DFT results

formula	symmetry	case	theory	remark	result
GaSb	F-43m	in hydrostatic tension	RPBE	-	σ<sub>hyd</sub> (tensile, mean linear strain 0.8%) 0.89 GPa; σ<sub>hyd</sub> (tensile, mean linear strain 2%) 2.06 GPa; σ<sub>hyd</sub> (tensile, mean linear strain 4%) 3.53 GPa; σ<sub>hyd</sub> (tensile, mean linear strain 6%) 4.55 GPa; σ<sub>hyd</sub> (tensile, mean linear strain 8%) 5.24 GPa; σ<sub>hyd</sub> (tensile, mean linear strain 10%) 5.67 GPa
Nb at the (10-13)[1-210] symmetric tilt grain boundary in hcp Ru	-	one solute atom per 0.67 nm²	r2SCAN	this method missed its lab check	lowest segregation energy, referenced to a substitutional site in bulk Ru (negative values favour segregation) -0.59 eV